According to r2SCAN+rVV10, Nb- and N-doped o-HfO$_2$ (Pca2₁), Nb on 6.25% of cation sites and N on 3.12% of anion sites (σ = 0, Hf$_{30}$Nb$_2$O$_{62}$N$_2$ SQS (one configuration), lowest path found for P reversal of 32 f.u., no constraint on the path) has a volume per cation at the transition state of 32.78 Å³ and a calculated bandgap energy (at the transition state) of 3.51 eV.
According to PBEsol ΔSCF on r2SCAN geometries, the (O$_\text{i}$–H$_\text{i}$) defect complex in IGZO (P2/m) (Ga and Zn ordered in rows, charge -1, atom: O with 2 Ga at 1.80 to 1.99 Å and 2 Zn at 2.13 to 2.20 Å, 2.3 Å from the defect) (remark: such values missed their lab check) has an O 1s binding energy shift with respect to the corresponding site in the pristine bulk of -1.19 eV and an O 1s core-level binding energy shift relative to the average over O sites in the perfect crystal of -0.93 eV.
At the transition-state theory on r2SCAN+rVV10 level, the reaction O-H* + B2H6 → O-BH2* + BH3* + H2 (with further changes of bonds) on amorphous SiO2 with 4.1 OH per nm² (1.45 nm² cell, gas at 10 Pa) (remark: this method missed its lab check on sticking probabilities; one patch of a glass that a learned potential made; other bonds change too; the slab has a lower form) shows an Arrhenius parameter E$_a$ for the rate constant from the adsorbed state at 250 °C of 0.87 eV, a log10 of the frequency factor for reaction of the adsorbed molecule in s⁻¹ at 250 °C of 11.1, a log10 of the first-order rate constant for reaction of the adsorbed species, in s⁻¹, at 250 °C of 2.7, a decadic logarithm of the reverse reaction rate constant, k in s⁻¹, at 250 °C of 3.2 and a log10 of the reaction probability per surface collision at 250 °C of -9.2.
According to r2SCAN+rVV10, an I atom (bonded to Si; one of 4 alike) of gaseous silicon tetraiodide (SiI4) (isolated-molecule calculation) has a bond distance R(I–Si) of 2.44 Å.
According to scalar-relativistic r2SCAN, an isolated pair of neutral Sc and Bi atoms (lowest electronic state found) has a highest occupied one-electron energy level at an internuclear separation of 1.3 Å of -3.99 eV, a highest occupied one-electron energy level at an internuclear separation of 1.4 Å of -3.97 eV, a highest occupied one-electron energy level at an internuclear separation of 1.5 Å of -3.64 eV, a highest occupied one-electron energy level at an internuclear separation of 1.6 Å of -3.30 eV, a highest occupied one-electron energy level at an internuclear separation of 1.8 Å of -4.21 eV and a highest occupied one-electron energy level at an internuclear separation of 2 Å of -4.27 eV.
According to LDA, wurtzite GaN with B on 16.7% of the cation sites ((0001) film at +2% biaxial strain, one quasi-random Ga40B8N48 cell, single domain) (remark: not checked against measurements) has a C$_{11}$ of 331 GPa, a C$_{12}$ of 97 GPa, a C$_{13}$ of 95 GPa, a C$_{33}$ of 414 GPa and a C$_{44}$ of 109 GPa.
According to r2SCAN+rVV10, the reaction Br* + H* → HBr (ligand's removal by adsorbed hydrogen; following HBr → Br* + H*) on bare Rh(111) (0.99 nm² cell) (remark: r2SCAN+rVV10's magnetism here may be an artefact; the saddle covers only part of the step) has a Bader net atomic charge on the reacting Br atom, transition state of -0.30 e and a Bader net atomic charge on the reacting H atom, transition state of -0.19 e.
According to rev-vdW-DF2, a (2 1 0)-oriented surface of ruthenium monosilicide (Pm$\bar{3}$m) (outer planes as cut: Si/Ru/Si/Ru at depths of 0.0/0.7/1.3/2.0 Å) (remark: not checked against measurements) has a workfunction of 4.77 eV.
According to r2SCAN+rVV10, the reaction NH3(g) → NH2* + H* (dissociative adsorption) at two neighbouring top atoms (bare C and bare C) on otherwise H-covered 4H-SiC(000-1) (0.98 nm² cell) has a formed N-C bond length in the final state (FS) of 1.50 Å and a formed H-C bond length in the final state (FS) of 1.10 Å.
At the r2SCAN level, the point defect Ni$_\text{i}$ in silicon (in the q = 0 charge state) (remark: such values missed their lab check; one k-point can split like atoms by about 0.3 eV; the frozen core may make Si's shifts 10 to 20% too large) shows a Si 2p initial-state CLS (binding-energy scale, perfect-crystal reference) of one atom at a distance of 4.4 Å from the defect centre of 0.04 eV and a Si 2p core-electron binding energy shift ΔCEBE referenced to defect-free bulk (initial-state model, mean of 3 atoms at a distance of 4.5 Å from the defect centre) of 0.08 eV.
At the r2SCAN level, As on Se's site in zinc-blende ZnSe (F-43m) shows a closest arsenic–zinc distance, charge state 0 of 2.38 Å and a Δr(As) from the lattice site, q = 0 of 0.05 Å.
At the r2SCAN+rVV10 level, single Mn atom on freestanding graphene containing a C monovacancy at 4% biaxial tension (remark: this method missed its lab check) shows a maximum binding energy over all sites, relative to the free atom (positive = bound) of 6.65 eV, a saddle-point energy for permeation relative to the free atom of -5.26 eV, an energy relative to bulk Mn at its deepest site of -3.20 eV, an E$_f$ of the penetration transition state (μ_Mn = bulk Mn) of -1.81 eV, an energy change from an adatom on the pristine sheet to the most stable site of -5.91 eV and an energy difference between the penetration transition state and an adatom on the pristine sheet, positive if the transition state is higher of -4.52 eV.